[r²SCAN] Na4MgSi2Se6 (space group C2), In substituting for Si, 1 in 4: cell length a = 7.697 Å, unit-cell edge length b = 12.03 Å, unit-cell parameter c = 7.132 Å, average of the 4 shortest interatomic distances from the doping site = 2.582 Å, change in cell volume per atom = 3.039 %